Simulation summary

crystal; symmetry; method; result
PtGeSe3; C2/m; HSE; calculated bandgap energy 1.4 eV
RbCeTiSe4; P21/m, No. 11; r2SCAN+rVV10; site-resolved magnetic moment (Ce) 0.99 μB
Sr2Au2Ga; C2/c, No. 15; r²SCAN; "width of the hyperbolic region 0.00 eV; avg. Im ε_inter for λ from 800 to 2500 nm 41"
CaY2SnC; P4/mmm, No. 123; HSE; calculated bandgap energy 0.0 eV
α-Ce3Al; -; r²SCAN; "largest sphere-integrated spin magnetisation 0.78 μB; relative energy of the lowest-lying non-altermagnetic spin structure (lowest altermagnet taken as zero) -27 meV per magnetic atom"
BaLa2Mn2O7; I4/mmm, No. 139; r2SCAN+U; "CIELAB lightness 36; a* coordinate in CIELAB color space 6; CIELAB yellow-blue coordinate b* 0.00; CIELAB chroma C* 6"
HfNbSn; P4/nmm, No. 129; r²SCAN; "bare conduction-electron plasma energy Ep 4.04 eV; minimum principal-axis bare plasma energy ħω_p,min 2.97 eV; lowest volume plasmon energy Ep 17.05 eV; percentage of solar radiation absorbed by an opaque slab 44 %; visible light transmission (VLT) through a 10 nm film 23 %; width of the hyperbolic region 0.00 eV"
Ca2Cu3AgGa4; P-4m2; r²SCAN; "nearest-neighbour Cu–Ga distance 2.42 Å; nearest-neighbour Ag–Ga distance 2.56 Å; nearest-neighbour Ca–Cu distance 3.15 Å"
LiZnNiF6; P42nm, No. 102; r2SCAN+U; "average net Bader charge per Li atom 0.92 e; average net Bader charge per Zn atom 1.56 e; average net Bader charge per Ni atom 1.75 e; average net Bader charge per F atom -0.71 e"
ordered Mg0.5Zn0.5Al2; Cmc21, No. 36; r²SCAN; "Im ε_inter at ħω = 0.5 eV 153; Im ε_inter at ħω = 0.75 eV 82; Im ε_inter at ħω = 1 eV 45; Im ε_inter at ħω = 1.25 eV 29; Im ε_inter at ħω = 1.5 eV 26; Im ε_inter at ħω = 2 eV 28"
ZrCuIn; P63mc, No. 186; r²SCAN; "modulus of rigidity 64.6 GPa; Young's modulus of elasticity 162 GPa; negative ratio of transverse to axial strain 0.25; density ρ 7.85 g/cc; hydrostatic bulk modulus 107 GPa; universal anisotropy index A^U 0.21"
Ba2Pd5Ag5; Pmmm, No. 47; r²SCAN; "bare conduction-electron plasma energy Ep 3.90 eV; minimum principal-axis bare plasma energy ħω_p,min 3.35 eV; lowest volume plasmon energy Ep 6.90 eV; localized surface plasmon resonance quality factor −ε1/ε2 at 633 nm 0.02; percentage of solar radiation absorbed by an opaque slab 47 %; visible light transmission (VLT) through a 10 nm film 25 %"
C17H10Br2O4S; P-1; r2SCAN + SOC; band gap Eg including spin-orbit coupling (r2SCAN) 3.01 eV
Dy2Ni3B6; Cmmm, No. 65; r²SCAN; "absorption cross section per particle volume (C_abs/V) for a small sphere immersed in water, 400 to 700 nm 19 μm²/μm³; absorption cross section per particle volume (C_abs/V) for a small sphere immersed in water, 700 to 1350 nm 4.6 μm²/μm³"
UBC; Cmcm, No. 63; r²SCAN; "mean atoms-in-molecules (AIM) basin volume for U 16.8 Å^3; mean atoms-in-molecules (AIM) basin volume for B 7.7 Å^3; mean atoms-in-molecules (AIM) basin volume for C 11.9 Å^3"
Hf5Si3N; P63/mcm, No. 193; r²SCAN; "average net Bader charge per Hf atom 1.45 e; average net Bader charge per Si atom -1.80 e; average net Bader charge per N atom -1.84 e"
C22H22CuN8O4; P-1, No. 2; r2SCAN+rVV10; calculated min. direct gap 2.14 eV
Cs3TlMg2Br8; P-3m1, No. 164; r2SCAN+rVV10; valence-band separation Ev1 − Ev2 0.43 eV
Ti2TaCo3; P4/mmm, No. 123; r²SCAN; bulk modulus K 179 GPa
GdCo5P3; Pnma, No. 62; r²SCAN; "mean atoms-in-molecules (AIM) basin volume for Gd 14.6 Å^3; mean atoms-in-molecules (AIM) basin volume for Co 10.5 Å^3; mean atoms-in-molecules (AIM) basin volume for P 14.1 Å^3"
YUS4; C2/m, No. 12; r2SCAN+rVV10; "nearest-neighbour U–S distance 2.58 Å; nearest-neighbour Y–S distance 2.74 Å"
Cs2LiYF6; Fm-3m, No. 225; r²SCAN; "mean atoms-in-molecules (AIM) basin volume for Cs 30.5 Å^3; mean atoms-in-molecules (AIM) basin volume for Li 3.7 Å^3; mean atoms-in-molecules (AIM) basin volume for Y 12.1 Å^3; mean atoms-in-molecules (AIM) basin volume for F 15.6 Å^3"
Pd2SnSb; Pbcm, No. 57; r²SCAN; "absorption cross section per particle volume (C_abs/V) for a small sphere immersed in water, 400 to 700 nm 21 μm²/μm³; absorption cross section per particle volume (C_abs/V) for a small sphere immersed in water, 700 to 1350 nm 4.6 μm²/μm³"
ScMn4Si2; Cmmm, No. 65; r²SCAN; "average net Bader charge per Sc atom 1.60 e; average net Bader charge per Mn atom 0.10 e; average net Bader charge per Si atom -1.00 e"